Computed values

Q: What does DFT-PBEsol give for Ru2VZr (space group P4/mmm)?
A: The elastic constant C13 is 200.2 GPa, the elastic constant C33 is 267.7 GPa, the elastic constant C44 is 56.12 GPa, the Poisson's ratio (Hill average) is 0.383, the longitudinal speed of sound in a polycrystal is 5.626 km/s and the transverse speed of sound in a polycrystal is 2.449 km/s.

Task: estimate the DFT-PBEsol result for ordered CaMnSn0.75Ge0.25 (space group I4mm) (remark: not the ground state).
Answer: elastic constant C13 36.66 GPa, elastic constant C33 74.00 GPa, elastic constant C44 26.54 GPa, largest spin moment on one atom 3.321 μB, Poisson's ratio (Hill average) 0.273 and longitudinal speed of sound in a polycrystal 4.125 km/s